DFT results

Q: What does DFT-r2SCAN give for interstitial H in Mo [Im-3m] (most stable site, H next to 4 Mo)?
A: The partial charge on hydrogen from Bader analysis is -0.53 e and the volume of the H atom's Bader basin is 3.4 Å3.

Q: What does DFT-r2SCAN give for H interstitial defect in amorphous InGaZnO4, cooling rate = 3 K/ps (q = 0, H–Zn = 1.81 and 2.13 Å, nearest O at 2.35 Å from H) (remark: a learned potential made the glass)?
A: The Bader net charge on hydrogen is -0.11 e.

Task: estimate the DFT-r2SCAN result for interstitial H in amorphous Ga-Zn oxide (Ga:Zn = 1:2) (charge 0, with H bonded to Zn at 1.62 Å, Zn at 1.69 Å, and 2.20 Å from the nearest O) (remark: a learned potential made the glass).
Answer: Bader net charge on hydrogen -0.31 e

Task: estimate the DFT-r2SCAN result for the H interstitial (H_i) in Ti2CN [I41/amd] (most stable position, H coordination: 1 C).
Answer: partial charge on hydrogen from Bader analysis -0.21 e and volume of the H atom's Bader basin 2.6 Å3

Q: What does DFT-r2SCAN give for the H interstitial (H_i) in palladium silicide Pd2Si [P-62m] (most stable position, H coordination: 4 Pd)?
A: The partial charge on hydrogen from Bader analysis is -0.07 e and the volume of the H atom's Bader basin is 3.0 Å3.

Task: estimate the DFT-r2SCAN result for (110) cleavage with H occupying interstitial sites on the fracture plane in Cu [Fm-3m] (2.77 H atoms/nm² (1 per 4 primitive in-plane cells), charge-neutral supercell, cleavage plane between atomic layers 1.26 Å apart, H in the crystal prior to cleavage).
Answer: partial charge on hydrogen from Bader analysis -0.27 e, closest H-Cu contact 1.829 angstrom and elongation along the sheet normal 0.05 angstrom

Task: estimate the DFT-r2SCAN result for an extra H atom in amorphous W2N (in one cell, at the highest saddle of the easiest endless path, with nearby atoms W 1.77, W 1.90, W 1.91, W 2.24 Å away) (remark: a learned potential made the glass).
Answer: H net atomic charge (Bader partitioning) -0.51 e, est. partial vol. of H 2.5 Å3 and max. host atom displacement (W moves most) 0.18 angstrom

Task: estimate the DFT-r2SCAN result for the H interstitial (H_i) in hafnium carbide HfC [Fm-3m] (most stable position, H coordination: 1 C).
Answer: partial charge on hydrogen from Bader analysis -0.27 e and volume of the H atom's Bader basin 3.0 Å3

Q: What does DFT-r2SCAN give for interstitial hydrogen in amorphous indium gallium zinc oxide (In:Ga:Zn = 3:1:2) (q = 0, H–Zn = 1.75 and 1.90 Å, nearest O at 2.20 Å from H) (remark: a learned potential made the glass)?
A: The Bader net charge on hydrogen is -0.17 e.

Task: estimate the DFT-r2SCAN result for interstitial hydrogen in amorphous indium gallium zinc oxide (In:Ga:Zn = 2:1:3) (q = 0, H–Zn = 1.83 and 1.88 Å, nearest O at 2.20 Å from H) (remark: a learned potential made the glass).
Answer: Bader net charge on hydrogen -0.12 e

Q: What does DFT-r2SCAN give for the H interstitial (H_i) in titanium carbide TiC [Fm-3m] (most stable position, H coordination: 1 C)?
A: The partial charge on hydrogen from Bader analysis is -0.19 e and the volume of the H atom's Bader basin is 2.6 Å3.

Task: estimate the DFT-r2SCAN result for interstitial hydrogen in amorphous indium gallium zinc oxide (In:Ga:Zn = 4:2:3) (q = 0, d(H–Zn) = 1.80 Å, d(H–In) = 2.04 Å, d_min(H···O) = 2.31 Å) (remark: a learned potential made the glass).
Answer: Bader net charge on hydrogen -0.25 e

Task: estimate the DFT-r2SCAN result for an additional H atom in a-Ta50N32O18 (most stable position in a single cell, tantalum neighbors at 1.93, 2.01 and 2.07 Å) (remark: a learned potential made the glass).
Answer: H net atomic charge (Bader partitioning) -0.53 e, est. partial vol. of H 0.9 Å3 and max. host atom displacement (Ta moves most) 0.15 angstrom

Q: What does DFT-PBEsol give for (0001) cleavage with H occupying interstitial sites on the fracture plane in Co [P63/mmc] (9.56 H atoms/nm² (1 per 2 primitive in-plane cells), charge-neutral supercell, cleavage plane between atomic layers 1.98 Å apart, H in the crystal prior to cleavage)?
A: The partial charge on hydrogen from Bader analysis is -0.26 e, the closest H-Co contact is 1.775 angstrom, the magnetic moment on the H atom is 0.02 μB and the elongation along the sheet normal is 0.09 angstrom.

Q: What does DFT-r2SCAN give for H at a vacancy trap on the Si sublattice of zirconium silicide ZrSi2 [Cmcm] (lowest-energy Si site, H coordinated by 2 Zr and 2 Si)?
A: The partial charge on hydrogen from Bader analysis is -0.50 e and the volume of the H atom's Bader basin is 6.6 Å3.

Q: What does DFT-r2SCAN give for H at a vacancy trap on the W sublattice of tungsten carbide W2C [P-31m] (H with 3 W and 1 C neighbors)?
A: The partial charge on hydrogen from Bader analysis is -0.37 e and the volume of the H atom's Bader basin is 5.0 Å3.

Q: What does DFT-r2SCAN give for an additional H atom in a-Mo2C (saddle point that sets the percolation threshold energy in one cell, nearby Mo at 1.74, 1.77 and 1.77 Å) (remark: a learned potential made the glass)?
A: The H net atomic charge (Bader partitioning) is -0.48 e, the est. partial vol. of H is 2.9 Å3 and the max. host atom displacement (Mo moves most) is 0.15 angstrom.

Task: estimate the DFT-r2SCAN result for an O vacancy holding one H in amorphous Ga-Zn oxide (Ga:Zn = 1:1) (charge 0, with H bonded to Zn at 1.67 Å, Zn at 1.68 Å, and 2.52 Å from the nearest O) (remark: a learned potential made the glass).
Answer: Bader net charge on hydrogen -0.45 e

Task: estimate the DFT-r2SCAN result for hydrogen interstitial defect in a-Ga-Zn-O, Ga/Zn = 1/5 (q = 0, H–Zn = 1.73 and 1.80 Å, nearest O at 2.47 Å from H) (remark: a learned potential made the glass).
Answer: Bader net charge on hydrogen -0.24 e

Q: What does DFT-r2SCAN give for a V_O filled by one H in amorphous Ga-Zn-O, Ga:Zn = 5:1 (q = 0, d(H–Ga) = 1.71 Å, d(H–Zn) = 1.74 Å, d_min(H···O) = 2.61 Å) (remark: a learned potential made the glass)?
A: The Bader net charge on hydrogen is -0.46 e.

Task: estimate the DFT-r2SCAN result for interstitial hydrogen in amorphous indium gallium zinc oxide (In:Ga:Zn = 2:3:1) (q = 0, d(H–Zn) = 1.75 Å, d(H–Ga) = 2.19 Å, d_min(H···O) = 2.02 Å) (remark: a learned potential made the glass).
Answer: Bader net charge on hydrogen -0.19 e

Q: What does DFT-r2SCAN give for H trapped at a vacancy in Ir [Fm-3m] (H next to 3 Ir)?
A: The partial charge on hydrogen from Bader analysis is -0.05 e and the volume of the H atom's Bader basin is 3.4 Å3.

Q: What does DFT-r2SCAN give for substitutional hydrogen on an oxygen site, H_O, in amorphous indium gallium tin oxide (In:Ga:Sn = 4:1:1) (q = 0, d(H–Ga) = 1.64 Å, d(H–In) = 1.90 Å, d_min(H···O) = 2.70 Å) (remark: a learned potential made the glass)?
A: The Bader net charge on hydrogen is -0.46 e.

Q: What does r²SCAN (VASP) give for interstitial H at the (5,3) triple Shockley stacking fault on the (0001) plane of SiC [P63mc] (4H polytype, Zhdanov stacking sequence running towards the silicon face, in the +1 charge state) (remark: a relaxation didn't converge)?
A: The Bader charge of H at the lowest-energy site in or adjacent to the fault is 0.1 e, the closest hydrogen–carbon contact at the energetically preferred site in or adjoining the fault is 1.114 angstrom, the net atomic charge of H from Bader analysis, far from the fault is 0.0 e and the distance from H to its nearest C neighbor in the bulk-like region far from the fault is 1.114 angstrom.

Task: estimate the DFT-r2SCAN result for H migration by the interstitial mechanism in Mo2C [Pbcn] (at the highest saddle for diffusion in three dimensions, H next to 4 Mo and 3 C).
Answer: partial charge on hydrogen from Bader analysis -0.40 e and volume of the H atom's Bader basin 3.2 Å3

Task: estimate the DFT-r2SCAN result for the H interstitial (H_i) in zirconium carbide ZrC [Fm-3m] (most stable position, H coordination: 1 C).
Answer: partial charge on hydrogen from Bader analysis -0.27 e and volume of the H atom's Bader basin 3.1 Å3

Q: What does DFT-r2SCAN give for substitutional hydrogen on an oxygen site, H_O, in amorphous indium gallium zinc oxide (In:Ga:Zn = 1:4:1) (q = 0, d(H–Ga) = 1.70 Å, d(H–Zn) = 1.81 Å, d_min(H···O) = 2.53 Å) (remark: a learned potential made the glass)?
A: The Bader net charge on hydrogen is -0.46 e.

Task: estimate the DFT-r2SCAN result for an O vacancy holding one H in amorphous In-Ga oxide (In:Ga = 2:1) (charge 0, with H bonded to Ga at 1.61 Å, In at 2.07 Å, and 2.46 Å from the nearest O) (remark: a learned potential made the glass).
Answer: Bader net charge on hydrogen -0.41 e

Task: estimate the DFT-r2SCAN result for interstitial hydrogen in amorphous indium gallium zinc oxide (In:Ga:Zn = 5:1:6) (q = 0, H–Zn = 1.68 and 1.99 Å, nearest O at 2.35 Å from H) (remark: a learned potential made the glass).
Answer: Bader net charge on hydrogen -0.26 e

Task: estimate the DFT-r2SCAN result for substitutional hydrogen on an oxygen site, H_O, in amorphous indium gallium zinc oxide (In:Ga:Zn = 2:1:1) (q = 0, d(H–Ga) = 1.73 Å, d(H–In) = 1.91 Å, d_min(H···O) = 2.58 Å) (remark: a learned potential made the glass).
Answer: Bader net charge on hydrogen -0.42 e

Q: What does DFT-r2SCAN give for interstitial hydrogen atom at an I₁-type stacking fault on (0001) in gallium nitride GaN [P63mc] (defect charge of +1)?
A: The Q_Bader(H), lowest-energy fault site is 0.25 e, the distance between hydrogen and its closest atom at the energetically most favorable site in the fault is 1.008 angstrom, the net atomic charge of H from Bader analysis, far from the fault is 0.24 e and the shortest bond length of H in the bulk-like region away from the fault is 1.008 angstrom.

Q: What does DFT-r2SCAN give for an O vacancy holding one H in amorphous In-Ga-Zn oxide (In:Ga:Zn = 5:1:3) (charge 0, with H bonded to In at 1.84 Å, In at 1.91 Å, and 2.52 Å from the nearest O) (remark: a learned potential made the glass)?
A: The Bader net charge on hydrogen is -0.44 e.